Computed values

r2SCAN+rVV10 gives a neutral Se-site vacancy (VSe) (site 2 of 7) in ordered W0.25Mo0.75S0.25Se1.75 [P3m1] (36-atom cell, μ_i = μ_i(pure element)) a defect formation energy of 3.20 eV.

PBEsol predicts that Ti-site Ge (GeTi) in Ti3AlC [Pm-3m] (on 1 of 24 sublattice sites) has an average DOS within approximately ±0.4 eV of the Fermi level of 0.683 states/eV per atom.

BEEF-vdW predicts that a sheet of As2O3 [C2] (1L nanosheet) has a VBM depth below vacuum of 6.25 eV.

HSE06 gives the (100) surface of Fr2VOF5 [I4mm] (9.5 Å film) a γ_surf of 0.12 J/m².

mBEEF gives La2ScPt3Si4 [P-4m2] an average DOS within approximately ±0.4 eV of the Fermi level of 0.389 states/eV per atom.

PBEsol+DMFT gives Mn-site Fe (FeMn) (site 2 of 2) in MnBi2S4 [P-1] (on 1 of 4 sublattice sites) (remark: not the ground state) a maximum long-time d-shell magnetic moment in the paramagnetic phase of 4.772 μB and a max. instantaneous d moment of 4.797 μB.

PBEsol predicts that SnSi2Ge3 [Cmc21] has an average DOS within approximately ±0.4 eV of the Fermi level of 0.136 states/eV per atom.

PET-OMat-S (machine-learned potential) predicts that ordered CrIn2Se0.5S3.5 [Cm] has a Hill shear modulus of 18.85 GPa, a Hill Young's modulus E_H of 50.61 GPa, a maximum zone-centre vibrational frequency of the computational cell of 297.6 cm^-1, an energy relative to the composition-weighted average of CrIn2Se4 and CrIn2S4 in their Imma forms of -0.508 meV per atom, a ν_H of 0.342 and a polycrystalline longitudinal sound velocity of 4.178 km/s.

PBEsol gives Br-site S (SBr) in Rb2PtBr2I4 [I4/mmm] (on 1 of 8 sublattice sites) a total spin magnetic moment of the cell of 1.001 μB and a maximum atom-resolved spin moment of 0.498 μB.

PET-OMAD-S (machine-learned potential) predicts that Ti4NbGa3 [I4/mmm] has a compression modulus of 123 GPa.

r2SCAN gives Zr-site Bi (BiZr) in ordered Zr0.5Ti0.5O2 [P2/c] (on 1 of 4 sublattice sites) a length of lattice vector a of 4.901 Å, a b of 5.400 Å, a lattice parameter c of 5.085 Å, an average distance from the impurity site to the 8 nearest atoms of 2.374 Å and a relative variation of the volume per atom of 4.885 %.

r2SCAN gives Pd2Si [Fm-3m] a length of lattice vector a of 5.686 Å, a ρ of 8.707 g cm⁻³, a mean nearest-neighbor separation of 2.462 Å and a shortest interatomic distance of 2.462 Å. Experiment gives Pd2Si (hexagonal, large cell, P-62m) a density of 9.46 g/cm³.

MACE-MPA-0+D3(BJ) (machine-learned potential) predicts that Y2STeSe [Cm] has a mean atomic volume of 28.3 Å3/atom.

PBEsol predicts that a (100) film of FePt8 (~8 Å slab cut parallel to {110} of the cubic parent structure, with Ag occupying the outermost Pt sites) has a vacuum work function of 4.42 eV.

LDA gives Fe5Al2 [R-3m] (remark: doubtful: it includes the strain energy of another functional's geometry) an enthalpy of formation of -0.23 eV/atom.

r2SCAN predicts that F-site O (OF) (3-fold site) in Na2CrF4 [P21/c] (on 1 of 16 sublattice sites) has a total spin magnetic moment of the cell of 15 μB and a maximum atom-resolved spin moment of 3.271 μB.

r2SCAN gives the (11-20) facet of SrRuGe3 [P63/mmc] (film 9.2 angstroms in thickness) a vacuum work function of 4.08 eV.

HSEsol gives a sheet of CaZnAsCl [R-3m] (2 layers) an E_vac − E_CBM of 3.58 eV.

r2SCAN gives Co4Pt3Pd2Ni [P4/mmm] a lowest Γ-point phonon frequency excluding acoustic modes (imaginary reported as negative) of 45.49 cm^-1.

WC gives TiGe2 [P21/m] (remark: doubtful: the average over energy may be far from the value at the Fermi level itself, and can even change the other way) an average DOS within approximately ±0.4 eV of the Fermi level of 0.408 states/eV per atom.

PBEsol predicts that CrP4 [C2/c] has an average DOS within approximately ±0.2 eV of the Fermi level of 0.177 states/eV per atom.

LDA (VWN) predicts that Zr-site Nb (Nb_Zr) (site 1 of 3) in ZrVN2 [P3m1] (dopant: Nb, 16.7%) has an average DOS within approximately ±0.4 eV of the Fermi level of 0.625 states/eV per atom.

rMS-RPBEl predicts that HgSnS [P21/m] (remark: doubtful: it includes the strain energy of another functional's geometry) has an enthalpy of formation of -0.17 eV/atom.

r2SCAN+SOC predicts that a neutral Al-site vacancy (VAl) in Sc2Ga8Al [P4/mmm] (supercell size: 44 atoms) has an average DOS within approximately ±0.4 eV of the Fermi level of 0.327 states/eV per atom.

r2SCAN+SOC predicts that FeSN [Pmn21] has a net magnetic moment μ of 0.28 μB/atom.

PBEsol predicts that a neutral Mo-on-Nb antisite (site 4 of 5) in TaNb14Mo [P4/mmm] (32-atom cell, from the pure elements) has a defect formation energy of -0.25 eV.

TASK gives W-site Nb (NbW) in WN2 [Fd-3m] (on 1 of 8 sublattice sites) a calculated maximum gap around the Fermi energy of 1.363 eV and a calculated highest occupied to lowest unoccupied eigenvalue gap of 0.000 eV.

HSE06 predicts that a neutral Zn vacancy (site 2 of 2) in a sheet of Zn2In2S5 (36-atom cell) (remark: doubtful: the moment doesn't fit the electron count, so bands are partly filled on this k-mesh) has a calculated maximum gap around the Fermi energy of 0.696 eV, a calculated highest occupied to lowest unoccupied eigenvalue gap of 0.000 eV, a total spin magnetic moment of the cell of 1 μB and a maximum atom-resolved spin moment of 0.494 μB.

HSE06 predicts that a (100) film of Co3Pt2Ni4 (thickness ≈ 11 Å, indices referred to the ordered cell) has a calculated band gap of 0.00 eV.

vdW-DF-C09 predicts that Ag-site Pb (PbAg) in Co2NiAg [I4/mmm] (on 1 of 9 sublattice sites) (remark: doubtful) has a total spin magnetic moment of the cell of 34.71 μB.

HISS gives a sheet of TaSeTe [P3m1] (2-layer stack) (remark: doubtful) a vacuum work function of 4.86 eV.

HISS predicts that the (11-20) facet of Ta3Cu2Al3 [P3m1] (film 10.9 angstroms in thickness) has an average DOS within approximately ±0.2 eV of the Fermi level of 0.334 states/eV per atom.